| crystal | system | functional | remark | Arrhenius desorption activation energy of the intact molecule at 400 °C [eV] | log10 of the first-order rate constant for molecular desorption in s⁻¹ at 250 °C | log10 of the first-order rate constant for molecular desorption in s⁻¹ at 400 °C | log10 of the first-order rate constant for molecular desorption in s⁻¹ at 550 °C |
|---|---|---|---|---|---|---|---|
| amorphous HfO2 slab terminated by 6.7 F per nm² | MoO2Cl2 adsorbed on a full inhibitor layer of (dimethylamino)trimethylsilane (bound by SiMe3(NMe2) + F* → C2H6N* + SiC3H9F; 2.5 per nm²), simulation cell cross-section 1.19 nm² | transition-state theory on rev-vdW-DF2//r2SCAN+rVV10 | not checked against measurements; one patch of a glass that a learned potential made; the slab has a lower form; with estimated vibrations | 0.92 | 9.1 | 11.1 | 12.4 |